Calculated properties

Calculations on a Zn atom (bonded to 4 O at 1.90 to 2.06 Å) (the higher in coupling of 2 such) in Ga-Zn-O in the amorphous phase (Ga:Zn at. ratio 1:5) (non-defective cell, melt-quench realization 1) with HSE06 on r2SCAN geometries (remark: such values missed their lab check; a learned potential made the glass) yield a ⁶⁷Zn quadrupolar coupling constant C_Q of 27.7 MHz.
With LAK on r2SCAN geometries, we obtain for a Zn atom (bonded to 4 O; 3.27 Å from the defect) at interstitial H (charge -1; as H on metal; nearest metals Zn at 1.6 Å, Ga at 2.6 Å, Zn at 2.6 Å, Zn at 3.0 Å and Ga at 3.1 Å) in Ga-Zn-O in the amorphous phase (Ga:Zn at. ratio 1:1) (remark: such values missed their lab check; a learned potential made the glass; usually not the lowest form at this charge) a ⁶⁷Zn quadrupolar coupling constant C_Q of 21.1 MHz.